Simulation summary

gaseous RhCp(CO)(NCMe), name: (acetonitrile)(carbonyl)(cyclopentadienyl)rhodium by ωB97M-V without VV10//ωB97X-D3(BJ) => μ_tot 5.96 D